Simulation summary

## Pb3SnSe4 (Pmn21), Ge substituting for Pb (site 1 of 2), 1 in 12
WC results
remark: doubtful: it includes the strain energy of another functional's geometry
substitution energy: 0.9 eV

## GaAlN₂ (R3m), S substitutional on N (SN) (next to 1 Al and 3 Ga), 1 in 16
r²SCAN results
substitution energy: 3.1 eV

## ilmenite-type ZnSnO₃ (R3̄), As substitutional on Zn (AsZn), 1 in 8
HSE06 results
remark: doubtful: it includes the strain energy of another functional's geometry
substitution energy: 4.0 eV

## ZnInGa₃ (P1), Cd substitutional on Zn (CdZn), 1 in 5
r²SCAN+SOC results
remark: doubtful: it includes the strain energy of another functional's geometry
substitution energy: 0.2 eV

## D03 Fe₃Al, Ir substitutional on Fe (IrFe) (next to 8 Fe), 1 in 24
MACE-MPA-0 (machine-learned potential) results
substitution energy: 0.3 eV

## Zr₅Pb₃P (P6₃/mcm), Se substitutional on P (SeP), 1 in 4
r²SCAN results
substitution energy: 0.4 eV

## Ge₅Si₇ (P4̄m2), Al substitutional on Si (AlSi) (site 1 of 4), 1 in 28
HSE06 results
substitution energy: 0.7 eV

## HfCo₅ (F4̄3m), Cu substitutional on Co (CuCo) (16-fold site), 1 in 20
r²SCAN results
remark: doubtful: it includes the strain energy of another functional's geometry
substitution energy: 0.1 eV

## Mg₂C₃ (Pnnm), Au substitutional on Mg (AuMg), 1 in 12
r²SCAN results
substitution energy: 3.7 eV

## Y2Sc5AlN8 (C2/m), O substituting for N (next to 4 Sc and 2 Y), 1 in 16
HSE06 results
remark: doubtful: it includes the strain energy of another functional's geometry
substitution energy: -3.0 eV

## MgCdHgTe₃ (Cm), Al substitutional on Hg (AlHg), 1 in 6
r²SCAN+SOC results
remark: doubtful: it includes the strain energy of another functional's geometry
substitution energy: 0.2 eV

## RhPtGa₄ (P4/mmm), Al substitutional on Ga (AlGa), 1 in 16
r²SCAN results
substitution energy: -0.5 eV